Computed values

CH3CHCH2 adsorbed on Al-terminated NiAl(100)
functional: detailed balance with unit sticking on RPBE//rev-vdW-DF2
remark: the same calculation in rev-vdW-DF2 missed its lab check on binding energies
log10 of the rate constant for desorption in s⁻¹ at 200 °C: 7.2
log10 of the rate constant for desorption in s⁻¹ at 300 °C: 9.0
log10 of the rate constant for desorption in s⁻¹ at 400 °C: 10.2

Al(hfac)Cl2 adsorbed on Al/Cu-terminated θ-CuAl2(101), hfac: hexafluoroacetylacetonate
functional: detailed balance with unit sticking on rev-vdW-DF2
remark: this method missed its lab check on binding energies; the surface itself rearranges
log10 of the rate constant for desorption in s⁻¹ at 200 °C: 1.3
log10 of the rate constant for desorption in s⁻¹ at 300 °C: 4.3
log10 of the rate constant for desorption in s⁻¹ at 400 °C: 6.4

AlH2(Me-amd) adsorbed on Al/Cu-terminated η2-CuAl(001) (axes b < c < a), Me-amd: N,N'-dimethylacetamidinate
functional: detailed balance with unit sticking on r²SCAN+rVV10//rev-vdW-DF2
remark: the same calculation in rev-vdW-DF2 missed its lab check on binding energies
log10 of the rate constant for desorption in s⁻¹ at 200 °C: -5.6
log10 of the rate constant for desorption in s⁻¹ at 300 °C: -0.9
log10 of the rate constant for desorption in s⁻¹ at 400 °C: 2.3

Al centre with 3 N(CH3)2 groups adsorbed at the Al/Ru-terminated (110) face of RuAl
functional: detailed balance with unit sticking on rev-vdW-DF2
remark: this method missed its lab check on binding energies
log10 of the rate constant for desorption in s⁻¹ at 200 °C: -11.1
log10 of the rate constant for desorption in s⁻¹ at 300 °C: -5.6
log10 of the rate constant for desorption in s⁻¹ at 400 °C: -1.8